Computed values

hydroxylated monoclinic HfO₂(1̄11) surface (2.3 terminal OH/nm², 2.3 bridging OH/nm²), F atom (bonded to C, and to Hf of the surface) of intact adsorbed CF2, adsorption density 0.76 nm⁻²; r2SCAN ΔSCF on r2SCAN+rVV10 geometries (remark: its lab check passed, but had no case like this; at best metastable, as a reacted form is lower; a bond of the surface opens); F 1s BE (vs. E_vac of the adsorbate-free surface, one-point calibration to experiment): 690.90 eV
clean (0001) face of Al₂O₃ in the alpha phase, F atom (bonded to S; F-S 1.60 Å) of intact adsorbed SF4, adsorption density 0.73 nm⁻²; r2SCAN ΔSCF on r2SCAN+rVV10 geometries (remark: its lab check passed, but had no case like this; partly dissociated, with a bond stretched by over 18%; at best metastable, as a reacted form is lower; less sure, as electrons probably drifted into a level that the hole pulls down); F 1s BE (vs. E_vac of the adsorbate-free surface, one-point calibration to experiment): 692.62 eV